{"formula": "monoclinic hafnium tin sulfide Hf2SnS6", "sg": "C2/m, #12", "case": "two-dimensional (2D) nanosheet, layer number N = 1", "xc": "rev-vdW-DF2", "ionization potential [eV]": 6.7}
{"formula": "orthorhombic GeSi3O8", "sg": "Immm, #71", "case": "point defect Sb_Ge, 1-in-4 replacement", "xc": "r2SCAN+D3(BJ)", "net spin moment of the cell [μB]": 0.994, "largest spin moment on one atom [μB]": 0.331}
{"formula": "WMoS4", "sg": "P-6m2", "case": "neutral S vacancy (next to 3 Mo), under +2% of biaxial strain in the (0001) plane, 24-atom cell, from the pure elements", "xc": "DFT (LDA)", "remark": "doubtful: it includes the strain energy of another functional's geometry", "defect formation energy [eV]": 3.6}
{"formula": "Fe2Pt3Ni3", "sg": "Pmm2", "case": "Pd substituting for Pt (site 2 of 2), 8.33% Pd", "xc": "DFT (r2SCAN)", "density of states within about 0.4 eV of the Fermi level [states/eV per atom]": 0.588, "spin polarisation near the Fermi level [%]": -51.79, "net spin moment of the cell [μB]": 41.11, "largest spin moment on one atom [μB]": 3.406}
{"formula": "tetragonal Mg2Al5 intermetallic", "sg": "I4/mmm, #139", "case": "point defect Cd_Mg, 1-in-10 replacement", "xc": "DFT (PBEsol)", "density of states within about 0.4 eV of the Fermi level [states/eV per atom]": 0.376}
{"formula": "Pt2SSe2Te", "sg": "Cm", "case": "neutral Te-on-Pt antisite (next to 1 S, 3 Se and 2 Te), 36-atom cell", "xc": "DFT (PBE)", "density of states within about 0.4 eV of the Fermi level [states/eV per atom]": 0.292}
{"formula": "orthorhombic RuCo3Ni2 intermetallic", "sg": "Pmmm, #47", "xc": "DFT (PBEsol)", "remark": "without LO-TO splitting", "top optical phonon [cm⁻¹]": 266}
{"formula": "monoclinic GeSi2N4", "sg": "P21/m, #11", "case": "(010) facet, 5.9 Å slab", "xc": "revPBE", "electron affinity [eV]": 4.3}
{"formula": "α-stannous oxide", "sg": "P4/nmm, #129", "xc": "DFT (LDA)", "remark": "doubtful: it includes the strain energy of another functional's geometry", "energy of formation [eV per atom]": -1.6, "experiment": "formation enthalpy -286 kJ/mol (tetragonal)"}
{"formula": "In5GaSe6", "sg": "Cm", "case": "sheet, 2 layers", "xc": "r2SCAN+D3(BJ)", "cleavage energy [J/m²]": 0.3}
{"formula": "orthorhombic gallium aluminum arsenide Ga2AlAs3", "sg": "Imm2, #44", "case": "point defect V_Ga^×, pure-element reservoirs, 30-atom supercell", "xc": "DFT (LDA)", "remark": "doubtful: it includes the strain energy of another functional's geometry", "defect formation energy [eV]": 3.8}
{"formula": "InGaAl2P4", "sg": "Cm", "case": "(010) surface, 7.9 Å film", "xc": "DFT (PBEsol)", "calculated band gap [eV]": 1.3}
{"formula": "rhombohedral Ru4GeSi3", "sg": "R3, #146", "case": "point defect As_Ge, 1-in-4 replacement", "xc": "DFT (LDA)", "remark": "doubtful: it includes the strain energy of another functional's geometry", "substitution energy [eV]": 0.6}
{"formula": "In5GaAl2P8", "sg": "Fmm2", "xc": "SevenNet-l3i5 (machine-learned potential)", "bulk modulus [GPa]": 64}
{"formula": "SrCaPt2Cd", "sg": "Imm2", "case": "(010) surface, 11.7 Å film", "xc": "DFT (PBEsol)", "mean distance to the nearest neighbour [Å]": 2.772, "distance between the film's outermost nuclei [Å]": 10.75, "shortest distance between two atoms [Å]": 2.536}
{"formula": "monoclinic Li2N2S3O3", "sg": "C2, #5", "xc": "DFT (PBE)", "remark": "doubtful", "hole mass (harmonic mean over directions) [m_e]": 1.602}
{"formula": "ZrSi2-type hafnium disilicide", "case": "point defect Hf_Si^× (next to 6 Hf and 2 Si), periodic cell with 30 atoms", "xc": "TPSS", "density of states within about 0.4 eV of the Fermi level [states/eV per atom]": 0.273}
{"formula": "monoclinic indium monoselenide", "case": "two-dimensional (2D) nanosheet, 2 monolayers", "xc": "PBE+D3(BJ)", "mean distance to the nearest neighbour [Å]": 2.684, "height between the outermost atoms [Å]": 7.915, "mean spacing of the layers [Å]": 4.613}
{"formula": "tetragonal zircon BVO", "case": "(110) facet, 5.2 Å slab", "xc": "DFT (PBE)", "surface energy [J/m²]": 0.4}
{"formula": "rhombohedral Cd2Zn3S4Se", "sg": "R3m, #160", "case": "(11-20) facet, 5.9 Å slab", "xc": "DFT (PBEsol)", "calculated band gap [eV]": 1.9}
{"formula": "MnFeAlGaF10", "sg": "Cm", "xc": "PBE+U", "largest spin moment on one atom [μB]": 4.706}
{"formula": "orthorhombic palladium nickel silicide PdNiSi2", "sg": "Pmc21, #26", "case": "(010) facet, 5.9 Å slab", "xc": "DFT (LDA)", "work function [eV]": 4.6}
{"formula": "rhombohedral lithium hexafluoroarsenate (LiAsF6)", "sg": "R-3, #148", "case": "point defect Sb_As, 1-in-4 replacement", "xc": "DFT (PBEsol)", "substitution energy [eV]": -1.2}
{"formula": "tetragonal tungsten phosphide (WP)", "sg": "I41md, #109", "xc": "DFT (PBE)", "energy of formation [eV per atom]": -0.4}